DFT results

We ran r²SCAN on Ga<sub>2</sub>AlP<sub>2</sub>As (#156) (+3.6% equibiaxial strain in (0001), other strain components zero) and found that its mean nearest-neighbour (NN) spacing is 2.412 Å, its d<sub>min</sub>(Al–first shell) is 2.386 Å and its longest Al bond length in the first coordination shell is 2.478 Å.
When InAl<sub>2</sub>BSb<sub>4</sub> (#156) is calculated with MACE-MPA-0 (machine-learned potential), the elastic constant C<sub>44</sub> is 19.34 GPa, the isotropic Poisson ratio (VRH) is 0.317, the theoretical Vickers hardness (H<sub>v</sub>, empirical model) is 3.367 GPa, the v<sub>L</sub> (polycrystal) is 4.136 km/s, the shear sound speed (polycrystalline) is 2.143 km/s and the Debye temperature from elastic constants is 233.8 K.
We ran r²SCAN on Sr<sub>2</sub>Ca<sub>2</sub>SbBiO (#107) (-2% strain applied along the [001] axis) and found that its mean atomic volume is 28 Å³ per atom.
We ran PBEsol on Cd4Zn3S5Te2 (R3m) (-0.5% biaxial strain in the (0001) plane) and found that its lowest optical phonon frequency at Γ (imaginary shown as negative) is 16.51 cm-1.